Relaxed structures from a DFT study of these cases:
- As on Ga's site with added H near the interface of Al2O3 on As-terminated In0.5Ga0.5As(001)
- As on Ga's site near the interface of Al2O3 on As-terminated In0.5Ga0.5As(001)

They can include metastable forms and reference structures, such as a clean host or a free molecule. Learned potentials proposed many of the starting structures, and made any amorphous part.

A periodic cell (Al58As57Ga23H4In24O81, charge +2), relaxed in r2SCAN:
247
Lattice="11.849 0 0 0 11.7451 0 -0.5169 -0.4714 31.2563" pbc="T T T"
As 0.918 0.716 0.233
As 4.139 4.712 0.229
As 7.956 2.059 0.264
As 8.119 7.734 0.269
As 10.645 4.831 0.42
H 5.246 5.737 0.428
As 0.67 6.491 0.512
As 3.466 9.338 0.648
As 9.601 9.694 0.652
In 5.801 8.72 1.545
In 11.804 2.746 1.559
Ga 2.65 11.459 1.601
In 5.724 2.936 1.681
Ga 8.524 -0.003 1.754
Ga 2.621 5.713 1.919
Ga 9.006 5.937 1.871
In 11.698 8.607 1.881
As 4.106 1.3 3.01
As 10.086 1.383 3.118
As 7.388 4.41 3.117
As 4.191 7.196 3.19
As 7.252 10.165 3.219
As 1.412 4.103 3.306
As 1.398 10.127 3.308
As 10.14 7.289 3.519
Ga 8.688 2.828 4.568
In 5.655 11.665 4.628
Ga 2.852 2.714 4.664
In 5.721 5.718 4.683
Ga 2.813 8.64 4.668
In 11.589 11.613 4.657
In 11.715 5.639 4.765
Ga 8.658 8.753 4.761
As 1.426 1.281 6.128
As 7.323 1.357 6.078
As 4.127 10.161 6.147
As 4.171 4.199 6.153
As 10.013 4.231 6.161
As 1.456 7.179 6.156
As 7.3 7.223 6.164
As 10.043 10.181 6.204
Ga 8.67 -0.088 7.584
In 5.764 2.772 7.622
In 11.665 2.762 7.562
Ga 2.797 5.694 7.563
Ga 8.678 5.755 7.6
In 5.734 8.714 7.614
In 11.673 8.651 7.586
Ga 2.763 11.587 7.623
As 1.403 4.263 9.031
As 4.141 7.172 9.031
As 4.148 1.322 9.108
As 10.058 1.329 9.056
As 7.32 4.283 9.097
As 10.06 7.213 9.09
As 1.405 10.108 9.103
As 7.338 10.184 9.078
In 11.644 -0.142 10.52
Ga 2.715 2.791 10.49
Ga 8.715 2.809 10.493
In 11.603 5.641 10.503
In 5.731 5.792 10.54
Ga 2.838 8.637 10.489
Ga 8.7 8.717 10.532
In 5.763 -0.125 10.579
As 1.375 1.371 11.974
As 7.359 1.416 12.002
As 4.138 4.242 12.042
As 10.055 4.196 12.032
As 1.359 7.165 11.97
As 7.329 7.231 12.001
As 4.187 10.059 11.972
As 10.074 10.164 12.025
Ga 2.787 -0.162 13.27
Ga 8.657 5.697 13.391
Ga 8.764 -0.005 13.462
In -0.192 2.773 13.549
As 2.685 5.689 13.477
In 5.792 8.686 13.54
In 11.623 8.654 13.516
In 5.83 2.829 13.602
As 4.158 1.211 14.753
As 1.388 10.265 14.763
As 4.027 7.129 14.932
As 9.951 7.13 14.858
As 7.423 10.294 14.889
As 10.116 1.363 15.147
As 1.373 4.24 15.123
As 7.347 4.416 15.062
Ga 2.774 8.906 16.239
Ga 8.764 8.773 16.293
In 5.635 -0.201 16.388
Ga 2.863 2.467 16.397
Ga 8.694 2.922 16.514
In 11.484 5.819 16.509
In -0.133 -0.241 16.584
In 5.547 5.672 16.589
As 0.733 7.994 17.495
As 6.56 7.955 17.473
As 2.08 0.558 17.727
As 4.579 3.52 17.727
H 8.418 0.318 17.758
As 7.311 1.356 17.813
As 4.616 9.562 17.786
As 10.61 9.468 17.911
As 9.994 4.493 18.252
H 1.083 7.725 18.942
Al 3.027 3.952 19.427
O 9.639 -0.232 19.732
O 1.423 4.669 19.741
O 6.875 5.91 19.802
O 0.011 1.97 19.939
Al -0.142 3.753 19.878
Al 6.915 7.86 19.896
Al 1.577 1.052 20.039
Al 8.628 5.722 19.979
O 6.946 9.646 20.139
O 4.58 0.328 20.303
Al 7.468 1.757 20.269
O 8.773 7.5 20.382
Al 10.421 1.065 20.505
O 2.78 2.444 20.472
O 9.147 2.35 20.522
O 3.833 5.167 20.538
Al 8.369 10.671 20.502
O 6.06 2.779 20.724
Al 5.695 10.846 20.721
Al 4.472 1.926 20.802
Al 5.477 5.764 20.87
O 7.186 0.165 21.015
Al 2.145 5.843 21.037
O 5.46 7.537 21.071
O 1.157 -0.122 21.246
O 2.651 7.52 21.402
O 11.159 3.876 21.595
O 8.74 4.97 21.601
O 0.399 6.396 21.589
Al 9.862 8.242 21.657
O -0.289 8.898 21.827
O 9.143 9.866 21.868
Al 9.342 3.337 22.025
Al 4.15 8.326 22.024
O 4.768 10.039 22.05
O 10.522 0.763 22.28
O 6.233 5.139 22.392
Al 1.097 7.862 22.381
Al 0.671 10.412 22.356
O 4.354 2.673 22.499
Al 6.151 3.34 22.469
O 1.997 4.781 22.509
O 7.783 2.562 22.624
Al 0.188 5.01 22.638
Al 2.726 3.271 22.925
Al 7.919 5.906 22.929
O 9.299 7.162 22.981
O 1.958 9.406 23.02
Al 9.742 10.836 23.223
Al 11.413 1.859 23.362
O 1.248 2.442 23.367
Al 4.801 10.98 23.616
O 5.892 0.763 23.721
O 10.098 3.018 23.684
O 4.115 7.716 23.722
O 11.424 10.728 23.805
O 8.485 0.027 24.006
Al 7.483 1.481 24.004
O 1.24 7.311 24.083
O 3.546 0.515 24.153
O 7.099 7.083 24.211
O 6.1 3.159 24.307
O -0.394 5.178 24.327
O 8.304 4.857 24.389
O 6.153 10.036 24.4
Al 4.651 1.929 24.478
O 9.073 9.445 24.521
Al 8.823 7.721 24.619
Al 2.591 8.573 24.569
O 3.248 3.308 24.686
Al 5.41 7.189 24.793
Al 9.958 4.314 24.919
O 3.78 9.962 24.866
O -0.056 1.382 25.038
Al 7.742 10.459 24.986
Al 6.683 4.611 25.133
Al 1.495 2.359 25.28
O 5.133 5.487 25.29
Al 0.817 6.112 25.327
Al -0.139 -0.317 25.404
Al 3.027 -0.313 25.701
O 7.903 1.66 25.802
Al 3.626 4.631 25.864
O 2.468 5.885 25.95
O 9.585 6.955 25.949
O 1.359 10.722 25.934
Al 5.343 9.845 26.018
O 2.464 1.283 26.32
O 4.959 1.949 26.287
O 0.964 3.655 26.29
O 5.349 8.086 26.328
O 2.244 8.42 26.327
O 10.306 0.005 26.485
O 9.86 3.453 26.455
Al 9.542 1.653 26.596
O 7.137 10.249 26.619
Al 6.574 2.303 26.792
O 6.822 4.069 26.774
O 0.298 6.705 26.917
O 4.427 11.097 26.902
Al 10.581 7.539 27.256
O 11.152 9.235 27.269
Al 1.144 9.535 27.348
O 3.53 3.843 27.483
Al 2.148 6.965 27.492
Al 3.51 2.022 27.571
Al 1.102 3.639 28.022
Al 10.635 10.807 28.003
Al 5.218 7.602 28.06
Al 9.699 3.689 28.309
O 3.846 6.506 28.251
Al 7.711 9.996 28.283
O 9.394 1.91 28.37
Al 6.764 4.827 28.37
O 6.601 6.564 28.44
O 8.431 8.439 28.37
O 0.478 11.115 28.377
O 6.917 2.001 28.455
O 1.869 2.118 28.653
O 11.353 4.086 28.719
O 1.687 5.285 28.72
O 1.78 8.428 28.67
Al 4.765 11.199 28.671
O 8.473 4.892 28.777
O 10.348 6.739 28.847
O 4.713 9.138 28.799
O 9.068 11.091 28.751
O 4.47 1.319 28.925
Al 3.629 4.88 29.004
O 6.562 11.149 29.036
Al 8.45 6.837 29.106
Al 8.02 0.783 29.225
O 5.437 4.079 29.247
O 2.986 11.022 29.205
Al 1.56 0.439 29.363
Al -0.082 5.722 29.363
Al 3.065 9.257 29.594
Al 5.685 2.335 29.723
H 9.507 9.428 30.48

A periodic cell (Al58As57Ga23H4In24O81, charge +2), relaxed in r2SCAN:
247
Lattice="11.849 0 0 0 11.7451 0 -0.5169 -0.4714 31.2563" pbc="T T T"
As 0.917 0.722 0.231
As 4.143 4.722 0.218
As 7.963 2.075 0.263
As 8.125 7.741 0.264
As 10.659 4.847 0.405
H 5.249 5.748 0.408
As 0.682 6.51 0.492
As 3.479 9.354 0.645
As 9.614 9.701 0.628
In 11.816 2.762 1.54
In 5.817 8.728 1.522
Ga 2.661 11.474 1.589
Ga 8.536 0.004 1.724
In 5.734 2.95 1.665
Ga 2.632 5.729 1.896
Ga 9.019 5.944 1.858
In 11.713 8.623 1.857
As 4.123 1.313 2.985
As 10.101 1.385 3.084
As 7.404 4.417 3.098
As 4.21 7.204 3.159
As 7.274 10.172 3.189
As 1.435 4.115 3.274
As 1.413 10.136 3.288
As 10.164 7.298 3.494
Ga 8.711 2.825 4.53
Ga 2.874 2.73 4.632
Ga 2.836 8.648 4.635
In 11.606 11.628 4.627
In 5.679 11.674 4.59
In 11.744 5.648 4.73
In 5.738 5.728 4.654
Ga 8.678 8.757 4.727
As 7.348 1.358 6.043
As 1.447 1.303 6.083
As 4.195 4.209 6.124
As 10.053 4.22 6.106
As 1.491 7.181 6.122
As 7.326 7.225 6.124
As 4.154 10.17 6.1
As 10.066 10.184 6.167
Ga 8.687 -0.096 7.542
In 11.705 2.782 7.535
Ga 2.829 5.705 7.542
Ga 8.714 5.733 7.524
In 11.708 8.66 7.536
In 5.799 2.783 7.58
In 5.755 8.715 7.562
Ga 2.789 11.607 7.556
As 4.165 1.338 9.047
As 10.084 1.328 9.005
As 1.442 4.271 9.017
As 7.367 4.291 9.039
As 4.184 7.184 8.994
As 10.104 7.172 9.001
As 1.454 10.13 9.024
As 7.358 10.174 9.04
In -0.15 -0.126 10.435
Ga 8.757 2.814 10.425
Ga 8.722 8.637 10.417
Ga 2.871 8.672 10.423
In 5.756 -0.124 10.509
Ga 2.805 2.836 10.473
In -0.172 5.699 10.486
In 5.78 5.785 10.487
As 1.448 1.345 11.91
As 1.462 7.233 11.889
As 4.221 10.071 11.944
As 10.167 10.05 11.875
As 7.341 1.456 11.955
As 10.071 4.223 11.975
As 4.204 4.3 11.991
As 7.381 7.214 11.965
Ga 8.528 11.392 13.029
Ga 2.812 -0.188 13.275
In -0.175 2.742 13.374
As 2.625 5.655 13.391
Ga 8.664 5.67 13.399
In -0.156 8.607 13.495
In 5.835 8.674 13.495
In 5.788 2.847 13.63
As 4.117 1.214 14.784
As 4.055 7.107 14.77
As 10.028 7.06 14.835
As 1.375 10.279 14.767
As 7.513 10.275 14.885
As 7.378 4.38 15.085
As 10.638 1.806 15.703
As 0.722 3.424 15.746
Ga 2.84 8.851 16.115
In 5.676 -0.193 16.34
Ga 8.817 8.668 16.289
In 5.497 5.676 16.503
Ga 2.767 2.176 16.614
In 11.447 5.702 16.578
Ga 8.747 3.065 16.724
In 0.009 11.407 16.809
As 0.814 7.879 17.422
As 6.582 7.931 17.445
As 4.479 3.527 17.695
As 4.621 9.571 17.712
H 8.449 0.348 17.769
As 7.326 1.369 17.81
As 10.663 9.319 17.928
As 2.281 0.206 17.962
As 9.913 4.605 18.394
H 1.202 7.629 18.864
Al 2.994 3.975 19.44
O 9.656 -0.258 19.729
O 1.386 4.677 19.762
O 6.824 5.942 19.833
O 0.008 1.961 19.904
Al -0.172 3.752 19.896
Al 6.871 7.886 19.896
Al 8.568 5.763 20.046
Al 1.576 1.036 20.1
O 6.92 9.671 20.132
O 4.594 0.358 20.321
Al 7.453 1.771 20.274
O 8.715 7.534 20.434
Al 10.415 1.058 20.505
O 9.139 2.343 20.532
O 2.756 2.463 20.495
O 3.797 5.188 20.55
Al 8.362 10.678 20.501
O 6.054 2.807 20.723
Al 5.693 10.873 20.749
Al 4.463 1.96 20.797
Al 5.432 5.8 20.899
O 7.193 0.18 21.026
Al 2.106 5.858 21.049
O 5.408 7.575 21.071
O 1.119 -0.078 21.343
O 2.609 7.535 21.415
O 11.148 3.85 21.621
O 8.714 4.978 21.643
O 0.36 6.399 21.61
Al 9.828 8.261 21.691
O -0.32 8.909 21.86
O 9.115 9.888 21.887
Al 9.321 3.336 22.037
Al 4.103 8.356 22.036
O 4.74 10.063 22.059
O 10.492 0.774 22.288
O 6.203 5.166 22.413
Al 1.061 7.864 22.405
Al 0.641 10.416 22.403
O 4.345 2.695 22.499
Al 6.135 3.364 22.473
O 1.975 4.798 22.522
O 7.759 2.573 22.629
Al 0.166 5.007 22.655
Al 2.709 3.283 22.916
Al 7.897 5.924 22.961
O 9.28 7.174 23.011
O 1.937 9.407 23.039
Al 9.716 10.868 23.232
Al 11.396 1.873 23.363
O 1.23 2.462 23.368
Al 4.777 10.996 23.627
O 5.87 0.776 23.729
O 10.069 3.019 23.7
O 4.089 7.729 23.73
O 11.39 10.74 23.833
O 8.459 0.047 24.022
Al 7.458 1.501 24.015
O 1.213 7.314 24.105
O 3.523 0.531 24.158
O 7.078 7.099 24.229
O 6.085 3.17 24.314
O 11.43 5.18 24.341
O 8.28 4.869 24.413
O 6.128 10.049 24.406
Al 4.631 1.944 24.481
O 9.046 9.462 24.538
Al 8.801 7.741 24.643
Al 2.57 8.578 24.585
O 3.232 3.321 24.684
Al 5.386 7.202 24.799
Al 9.933 4.318 24.93
O 3.756 9.976 24.875
O -0.065 1.399 25.039
Al 7.715 10.476 24.994
Al 6.659 4.622 25.145
Al 1.482 2.378 25.276
O 5.111 5.499 25.296
Al 0.797 6.104 25.345
Al -0.157 -0.295 25.42
Al 3.005 -0.297 25.707
O 7.881 1.677 25.814
Al 3.605 4.642 25.866
O 1.339 10.738 25.944
O 2.456 5.904 25.959
O 9.565 6.968 25.966
Al 5.319 9.86 26.025
O 2.444 1.301 26.323
O 4.939 1.964 26.291
O 0.957 3.682 26.284
O 5.326 8.1 26.332
O 2.225 8.436 26.341
O 10.289 0.029 26.498
O 9.843 3.464 26.468
Al 9.517 1.669 26.61
O 7.109 10.267 26.627
Al 6.552 2.316 26.801
O 6.8 4.081 26.784
O 0.282 6.711 26.936
O 4.407 11.117 26.906
Al 10.566 7.555 27.263
O 11.135 9.25 27.277
Al 1.126 9.552 27.359
O 3.514 3.855 27.485
Al 2.136 6.98 27.501
Al 3.494 2.035 27.573
Al 1.094 3.655 28.019
Al 10.616 10.821 28.01
Al 5.206 7.617 28.064
Al 9.687 3.704 28.322
O 3.834 6.523 28.259
Al 7.689 10.012 28.289
O 9.376 1.925 28.384
Al 6.751 4.843 28.375
O 6.587 6.579 28.442
O 8.409 8.456 28.372
O 0.46 11.129 28.383
O 6.899 2.011 28.461
O 1.851 2.133 28.653
O 11.344 4.106 28.711
O 1.681 5.297 28.72
O 1.762 8.441 28.681
Al 4.749 11.215 28.673
O 8.459 4.907 28.781
O 4.7 9.156 28.797
O 9.047 11.106 28.755
O 4.452 1.335 28.931
O 10.33 6.758 28.853
Al 3.617 4.895 29.002
O 6.543 11.165 29.046
Al 8.436 6.853 29.104
Al 8.004 0.798 29.231
O 5.424 4.093 29.246
O 2.969 11.035 29.202
Al -0.089 5.743 29.347
Al 1.546 0.453 29.362
Al 3.053 9.272 29.593
Al 5.667 2.352 29.727
H 9.52 9.416 30.453

A periodic cell (Al58As57Ga23H4In24O81, charge +2), relaxed in r2SCAN:
247
Lattice="11.849 0 0 0 11.7451 0 -0.5169 -0.4714 31.2563" pbc="T T T"
As 0.939 0.75 0.244
As 4.172 4.754 0.245
As 7.962 2.072 0.251
As 8.142 7.771 0.274
As 10.708 4.914 0.43
H 5.282 5.782 0.399
As 0.733 6.575 0.515
As 9.628 9.733 0.648
As 3.493 9.386 0.658
In 5.832 8.771 1.55
In -0.001 2.805 1.554
Ga 2.686 11.514 1.607
In 5.766 2.992 1.694
Ga 8.554 0.042 1.758
Ga 2.671 5.784 1.931
Ga 9.049 5.998 1.881
In 11.733 8.677 1.892
As 4.145 1.36 3.019
As 10.122 1.444 3.114
As 7.44 4.466 3.125
As 4.24 7.262 3.211
As 7.285 10.215 3.224
As 1.451 4.174 3.302
As 1.439 10.194 3.323
As 10.184 7.348 3.529
In 5.695 -0.024 4.636
Ga 8.739 2.888 4.585
In 11.633 -0.052 4.666
Ga 2.9 2.801 4.659
In 5.791 5.791 4.699
Ga 2.85 8.705 4.686
In 11.76 5.701 4.78
Ga 8.696 8.812 4.768
As 1.465 1.395 6.116
As 7.362 1.419 6.083
As 4.217 4.288 6.156
As 10.062 4.3 6.19
As 1.496 7.242 6.179
As 7.371 7.278 6.2
As 4.17 10.22 6.16
As 10.08 10.248 6.198
Ga 2.8 -0.049 7.584
Ga 8.711 -0.028 7.585
In -0.119 2.861 7.602
In 5.819 2.864 7.615
Ga 2.861 5.782 7.596
In 5.764 8.746 7.629
In 11.692 8.714 7.591
Ga 8.754 5.819 7.665
As 10.099 1.407 9.047
As 1.408 10.256 9.023
As 4.188 1.415 9.078
As 1.485 4.351 9.095
As 7.348 4.36 9.133
As 4.167 7.256 9.093
As 7.381 10.223 9.065
As 10.159 7.268 9.182
Ga 2.819 8.844 10.418
In 11.65 -0.079 10.522
In 5.827 -0.024 10.513
Ga 2.767 2.827 10.529
Ga 8.791 2.896 10.493
In 5.718 5.809 10.616
Ga 8.71 8.761 10.557
In -0.054 5.771 10.654
As 4.189 10.241 11.88
As 1.39 1.418 11.98
As 7.462 1.421 11.963
As 10.133 4.288 12.047
As 7.323 7.272 12.044
As 1.586 7.458 12.046
As 10.069 10.229 12.028
As 4.236 4.152 12.141
Ga 2.779 -0.104 13.293
Ga 8.679 5.732 13.404
In 5.521 8.611 13.43
Ga 8.716 -0.035 13.462
In -0.22 8.725 13.458
In 5.927 2.725 13.574
In -0.147 2.823 13.556
As 2.991 7.431 14.099
As 3.494 5.127 14.329
As 4.207 1.166 14.802
As 10.038 7.119 14.843
As 7.309 10.181 14.784
As 1.308 10.382 14.789
As 7.361 4.406 15.042
As 10.033 1.46 15.078
As 1.439 4.069 15.312
Ga 8.669 8.691 16.181
In 5.737 -0.237 16.401
In 11.432 -0.216 16.501
Ga 2.822 2.264 16.465
Ga 8.712 2.996 16.535
In 5.411 5.458 16.505
In -0.22 5.895 16.546
Ga 2.466 9.852 16.886
As 6.358 7.842 17.38
As 0.609 8.202 17.638
H 8.504 0.369 17.743
As 1.834 0.399 17.79
As 7.368 1.376 17.799
As 4.542 3.336 17.799
As 10.352 9.507 17.869
As 4.679 9.626 17.941
As 10.049 4.53 18.24
H 0.767 7.898 19.115
Al 3.012 3.907 19.457
O 1.418 4.638 19.743
O 9.61 -0.231 19.763
O 6.881 5.852 19.768
Al 6.897 7.79 19.838
O 0.023 1.934 19.947
Al -0.147 3.721 19.887
Al 8.638 5.678 19.975
Al 1.577 0.994 20.121
O 6.96 9.567 20.079
O 4.504 0.29 20.298
Al 7.473 1.707 20.263
O 8.764 7.454 20.362
Al 10.416 1.048 20.523
O 9.146 2.333 20.522
O 2.751 2.396 20.491
O 3.829 5.129 20.533
Al 8.345 10.623 20.483
Al 5.627 10.761 20.59
O 6.064 2.73 20.721
Al 4.468 1.893 20.789
Al 5.484 5.709 20.85
O 7.121 0.099 20.939
Al 2.142 5.815 21.037
O 5.462 7.479 21.042
O 1.138 -0.162 21.312
O 2.646 7.491 21.396
O 11.157 3.838 21.602
O 8.737 4.935 21.599
O 0.397 6.358 21.584
Al 9.836 8.208 21.649
O -0.31 8.855 21.836
O 9.123 9.834 21.861
Al 9.335 3.305 22.032
Al 4.162 8.276 22.005
O 4.763 9.988 22.006
O 10.514 0.74 22.292
O 6.234 5.096 22.376
Al 1.089 7.821 22.386
Al 0.642 10.36 22.394
O 4.351 2.647 22.487
Al 6.149 3.296 22.463
O 1.998 4.747 22.503
O 7.78 2.514 22.618
Al 0.189 4.976 22.64
Al 2.724 3.238 22.925
Al 7.909 5.872 22.922
O 9.284 7.128 22.973
O 1.932 9.36 23.037
Al 9.721 10.799 23.223
Al 11.405 1.834 23.372
O 1.24 2.42 23.37
Al 4.799 10.942 23.576
O 5.887 0.73 23.717
O 10.088 2.989 23.69
O 4.117 7.679 23.709
O 11.396 10.691 23.823
O 8.469 -0.008 24.004
Al 7.475 1.449 24.008
O 3.541 0.482 24.133
O 1.246 7.251 24.08
O 7.092 7.045 24.206
O 6.1 3.125 24.302
O -0.4 5.143 24.325
O 8.297 4.825 24.382
O 6.14 9.993 24.379
Al 4.647 1.892 24.474
O 9.056 9.407 24.514
Al 8.815 7.684 24.615
Al 2.589 8.529 24.565
O 3.248 3.28 24.682
Al 5.405 7.157 24.788
O 3.771 9.929 24.847
Al 9.95 4.289 24.919
O -0.06 1.357 25.044
Al 7.722 10.421 24.974
Al 6.679 4.579 25.129
Al 1.49 2.337 25.279
O 5.131 5.454 25.283
Al 0.821 6.057 25.332
Al -0.15 -0.343 25.412
Al 3.021 -0.342 25.683
O 7.9 1.635 25.801
Al 3.628 4.601 25.864
O 9.584 6.919 25.943
O 1.351 10.703 25.937
O 2.477 5.861 25.953
Al 5.326 9.816 25.999
O 2.465 1.259 26.306
O 4.955 1.923 26.282
O 0.964 3.646 26.281
O 5.339 8.057 26.321
O 2.237 8.397 26.322
O 10.295 -0.02 26.487
O 9.854 3.429 26.455
Al 9.535 1.629 26.599
O 7.118 10.223 26.607
Al 6.569 2.28 26.788
O 6.82 4.046 26.773
O 0.301 6.673 26.912
O 4.417 11.07 26.886
Al 10.586 7.506 27.247
O 11.148 9.207 27.262
Al 1.14 9.514 27.348
O 3.527 3.817 27.482
Al 2.145 6.944 27.49
Al 3.504 1.998 27.564
Al 1.096 3.621 28.018
Al 10.623 10.774 28.001
Al 5.213 7.58 28.058
Al 9.692 3.67 28.304
O 3.84 6.485 28.251
Al 7.696 9.976 28.272
O 9.388 1.89 28.37
O 6.912 1.975 28.448
Al 6.76 4.805 28.372
O 6.595 6.542 28.446
O 8.418 8.421 28.361
O 0.462 11.088 28.384
O 1.859 2.095 28.636
O 11.346 4.063 28.717
O 1.683 5.252 28.729
O 1.778 8.407 28.669
O 9.055 11.07 28.743
Al 4.756 11.176 28.657
O 8.468 4.869 28.784
O 10.343 6.718 28.842
O 4.706 9.118 28.792
O 4.463 1.296 28.92
Al 3.619 4.86 29.004
O 6.552 11.129 29.029
Al 8.447 6.824 29.107
Al 8.013 0.763 29.223
O 5.431 4.051 29.241
O 2.973 11.002 29.182
Al 1.551 0.42 29.355
Al -0.098 5.693 29.388
Al 3.06 9.242 29.59
Al 5.681 2.311 29.716
H 9.536 9.457 30.476

A periodic cell (Al58As57Ga23H4In24O81, charge +1, net moment 1 μB), relaxed in r2SCAN:
247
Lattice="11.849 0 0 0 11.7451 0 -0.5169 -0.4714 31.2563" pbc="T T T"
As 0.951 0.751 0.237
As 7.962 2.082 0.239
As 4.165 4.739 0.21
As 8.149 7.76 0.265
As 10.699 4.883 0.409
H 5.277 5.764 0.37
As 0.721 6.548 0.489
As 3.507 9.383 0.645
As 9.636 9.723 0.63
In 5.84 8.753 1.541
In 0.001 2.793 1.554
Ga 2.693 11.505 1.601
Ga 8.561 0.033 1.735
In 5.76 2.98 1.676
Ga 2.671 5.764 1.901
Ga 9.052 5.976 1.868
In 11.737 8.653 1.872
As 4.154 1.343 3.009
As 10.128 1.421 3.097
As 7.435 4.449 3.107
As 4.24 7.235 3.184
As 7.3 10.203 3.202
As 1.472 4.157 3.285
As 1.442 10.169 3.302
As 10.191 7.328 3.512
In 5.713 -0.041 4.623
Ga 8.741 2.866 4.56
Ga 2.908 2.776 4.658
In 5.781 5.764 4.686
Ga 2.864 8.687 4.667
In 11.639 11.665 4.653
In -0.061 5.69 4.759
Ga 8.707 8.797 4.754
As 1.478 1.351 6.103
As 7.381 1.393 6.069
As 10.093 4.267 6.131
As 4.185 10.202 6.137
As 4.232 4.249 6.159
As 1.517 7.231 6.162
As 7.361 7.267 6.16
As 10.09 10.228 6.193
Ga 2.829 -0.076 7.589
Ga 8.723 -0.048 7.595
In 5.833 2.81 7.625
In 11.721 2.807 7.575
Ga 2.868 5.757 7.585
Ga 8.78 5.8 7.572
In -0.121 8.714 7.589
In 5.779 8.743 7.62
As 1.466 4.303 9.033
As 7.46 4.303 9.042
As 1.444 10.242 9.046
As 4.212 1.361 9.105
As 10.119 1.365 9.07
As 4.201 7.226 9.061
As 10.14 7.249 9.088
As 7.386 10.216 9.078
Ga 2.817 8.76 10.427
Ga 2.794 2.844 10.502
Ga 8.802 2.846 10.529
In -0.144 5.704 10.532
In 5.848 5.75 10.469
Ga 8.756 8.745 10.53
In -0.147 -0.075 10.57
In 5.825 -0.089 10.597
As 1.46 7.298 11.905
As 7.419 1.444 12.029
As 1.437 1.451 12.026
As 4.255 4.273 11.979
As 7.378 7.242 11.972
As 4.198 10.121 11.964
As 10.118 10.191 12.034
As 10.152 4.249 12.073
As 3.557 6.473 12.981
Ga 2.808 -0.138 13.32
Ga 8.681 5.719 13.398
Ga 8.825 0.023 13.496
In -0.194 8.64 13.494
In 5.752 8.635 13.517
In 5.812 2.82 13.593
In -0.031 2.93 13.652
As 4.117 1.258 14.834
As 1.399 10.222 14.785
As 7.422 10.286 14.846
As 9.996 7.112 14.877
As 7.323 4.407 15.055
As 10.211 1.424 15.155
As 3.058 6.185 15.328
As 1.401 4.259 15.562
Ga 2.665 8.695 16.222
Ga 8.723 8.746 16.248
In 5.591 11.459 16.351
Ga 8.663 2.884 16.497
Ga 2.785 2.367 16.602
In 5.431 5.551 16.578
In -0.126 11.477 16.625
In 11.386 5.796 16.672
As 6.478 7.862 17.41
As 0.598 8.015 17.6
H 8.425 0.251 17.706
As 4.542 9.437 17.714
As 7.304 1.27 17.779
As 2.103 0.389 17.855
As 4.599 3.358 17.888
As 10.483 9.49 17.916
As 9.881 4.449 18.312
H 0.963 7.825 19.057
Al 2.976 3.934 19.467
O 9.592 -0.231 19.744
O 1.374 4.657 19.741
O 6.818 5.9 19.812
Al -0.196 3.738 19.876
Al 6.853 7.843 19.857
O -0.015 1.953 19.953
Al 8.566 5.702 19.993
Al 1.547 1.033 20.106
O 6.894 9.635 20.098
Al 7.473 1.714 20.221
O 4.564 0.349 20.272
O 8.717 7.485 20.385
Al 10.396 1.046 20.519
O 9.128 2.328 20.536
Al 8.329 10.643 20.49
O 2.713 2.464 20.631
O 3.784 5.17 20.551
Al 4.496 1.974 20.704
O 6.115 2.775 20.71
Al 5.658 10.852 20.703
Al 5.432 5.762 20.887
O 7.156 0.144 21.013
Al 2.098 5.841 21.043
O 5.412 7.536 21.065
O 1.109 -0.126 21.312
O 2.604 7.519 21.407
O 11.121 3.862 21.596
O 8.7 4.952 21.611
O 0.361 6.38 21.602
Al 9.814 8.226 21.653
O -0.334 8.881 21.847
O 9.098 9.85 21.867
Al 9.315 3.322 22.03
Al 4.107 8.327 22.015
O 4.725 10.043 22.031
O 10.483 0.729 22.291
O 6.204 5.131 22.4
Al 1.054 7.842 22.399
Al 0.626 10.388 22.39
O 4.392 2.655 22.463
Al 6.157 3.322 22.458
O 1.967 4.748 22.491
Al 0.167 4.978 22.638
O 7.779 2.548 22.656
Al 2.7 3.188 22.76
Al 7.891 5.896 22.929
O 9.268 7.148 22.981
O 1.917 9.385 23.038
Al 9.708 10.825 23.221
O 1.219 2.413 23.316
Al 11.391 1.832 23.354
Al 4.775 10.972 23.604
O 5.873 0.739 23.743
O 10.085 2.996 23.684
O 4.087 7.712 23.714
O 11.384 10.71 23.83
O 8.454 0.008 24.016
Al 7.459 1.466 24.016
O 3.517 0.508 24.124
O 1.217 7.281 24.095
O 7.074 7.064 24.217
O 6.086 3.146 24.307
O 11.427 5.162 24.321
Al 4.623 1.931 24.441
O 8.288 4.849 24.388
O 6.119 10.002 24.382
O 9.039 9.425 24.52
O 3.215 3.286 24.611
Al 8.798 7.703 24.621
Al 2.565 8.553 24.571
Al 5.38 7.176 24.782
Al 9.937 4.294 24.908
O 3.749 9.956 24.857
O -0.053 1.384 25.03
Al 7.703 10.436 24.972
Al 6.66 4.607 25.115
Al 1.506 2.375 25.218
O 5.105 5.471 25.267
Al 0.808 6.058 25.33
Al -0.153 -0.309 25.409
Al 3.003 -0.309 25.681
O 7.885 1.654 25.807
Al 3.594 4.603 25.808
O 2.473 5.89 25.939
O 1.34 10.726 25.942
O 9.565 6.948 25.953
Al 5.308 9.834 26.004
O 0.971 3.683 26.236
O 2.445 1.293 26.288
O 4.931 1.956 26.264
O 5.32 8.074 26.316
O 2.224 8.422 26.329
O 9.846 3.444 26.449
O 10.294 0.012 26.486
Al 9.518 1.65 26.599
O 7.099 10.24 26.608
Al 6.546 2.309 26.772
O 6.809 4.074 26.759
O 0.291 6.685 26.913
O 4.406 11.103 26.882
Al 10.58 7.528 27.243
O 11.138 9.228 27.266
O 3.505 3.841 27.449
Al 1.129 9.538 27.352
Al 3.492 2.022 27.541
Al 2.141 6.964 27.481
Al 1.096 3.645 27.978
Al 10.612 10.799 27.996
Al 5.206 7.601 28.051
O 3.832 6.511 28.249
Al 9.687 3.691 28.3
Al 7.681 10 28.272
O 9.375 1.914 28.371
O 6.893 2 28.433
Al 6.753 4.829 28.354
O 6.588 6.565 28.436
O 8.403 8.447 28.37
O 0.45 11.111 28.384
O 1.845 2.119 28.617
Al 4.744 11.205 28.649
O 11.347 4.088 28.683
O 1.681 5.274 28.703
O 1.767 8.426 28.671
O 9.041 11.096 28.732
O 8.46 4.891 28.771
O 10.335 6.74 28.837
O 4.7 9.143 28.777
O 4.445 1.324 28.907
Al 3.614 4.876 28.974
O 6.538 11.157 29.025
Al 8.44 6.844 29.1
Al 7.999 0.79 29.211
O 5.418 4.077 29.214
O 2.964 11.021 29.175
Al 1.545 0.445 29.346
Al -0.092 5.717 29.351
Al 3.058 9.26 29.582
Al 5.665 2.338 29.704
H 9.545 9.439 30.456
